Calculated properties

Task: estimate the HSE06 result for indium(I) selenide (space group No. 164) (remark: doubtful: it includes the strain energy of another functional's geometry).
Answer: structural energy difference relative to the Pnnm form -44.05 meV per atom